Simulation summary

wurtzite AlN alloyed with Zn and Zr at 25% and 25% of the cation sites, respectively (zero pressure, one Al24Zn12Zr12N48 SQS) was studied in PBEsol (remark: the same calculation in r2SCAN+rVV10 missed its lab check), where its high-frequency relative permittivity ε∞ perpendicular to c equals 6.30 and its electronic dielectric constant along [0001] equals 6.58.